When PtAuAg2 in P-3m1 (3 + 3 superlattice) is calculated with DFT (PBEsol), the ΔE_f is -0.04 eV per atom.
When rhombohedral copper carbide (Cu₃C) in #167 is calculated with DFT (r2SCAN), the ΔE_f is 0.61 eV per atom.
We ran hybrid DFT (HSE06) on ZnSnAsP in I212121 (1 + 1 superlattice) and found that its ΔE_f is -0.26 eV per atom.
When Pb2Si5Ge5 in Pm (1 + 1 superlattice) is calculated with r2SCAN+SOC (remark: doubtful: it includes the strain energy of another functional's geometry), the ΔE_f is 0.20 eV per atom.
We ran DFT (r2SCAN) on rhombohedral chromium molybdenum germanide (Cr₃Mo₃Ge₂) in #155 (1 + 1 superlattice) and found that its ΔE_f is 0.00 eV per atom.
We ran PET-MAD-S 1.6 (machine-learned potential) on orthorhombic intermetallic Sr₂Mg₄CuAu in #38 (1 + 1 superlattice) and found that its ΔE_f is -0.30 eV per atom.
When cubic intermetallic Ag₃Pt in #221 is calculated with DFT (r2SCAN), the ΔE_f is -0.02 eV per atom.
When tetragonal titanium silicide (Ti₂Si) in #140 is calculated with rMS-RPBEl (remark: doubtful: it includes the strain energy of another functional's geometry), the ΔE_f is -0.68 eV per atom.